Calculations on SnCdSeTe in Pm with DFT-LDA (remark: doubtful: it includes the strain energy of another functional's geometry) yield a heat of formation of -0.29 eV atom⁻¹.
With DFT-LDA, we obtain for ordered SnS0.5Se1.5 in P-3m1 (remark: doubtful: it includes the strain energy of another functional's geometry) a heat of formation of -0.19 eV atom⁻¹.
With r²SCAN, we obtain for marcasite FeTe2 in Pnnm (remark: doubtful: it includes the strain energy of another functional's geometry) a heat of formation of -0.07 eV atom⁻¹. In experiments on it, the formation enthalpy is -17.3 kcal/mol, or -0.25 eV/atom (ε, 298 K).
Calculations on GaAl6As7 in I-4m2 with GGA-PBEsol yield a heat of formation of -0.42 eV atom⁻¹.